Calculated properties

a-InGaZnO₄, Zn atom (bonded to 4 O; 3.84 Å from the defect) at interstitial H (charge +1; as a hydroxyl; nearest metals Zn at 2.5 Å, Zn at 2.5 Å, In at 2.6 Å, Zn at 2.7 Å and Ga at 3.1 Å) by r²SCAN (remark: such values missed their lab check; a learned potential made the glass; includes a lasting rearrangement of the glass) → ⁶⁷Zn C_Q 22.8 MHz, η_Q 0.00